- MgAl2O4 spinel (Fd-3m, #227), substitutional Y impurity at the Mg site (YMg), 1-in-8 replacement: DFT (LDA) (remark: doubtful) net spin moment of the cell 0.000 μB, largest spin moment on one atom 0.000 μB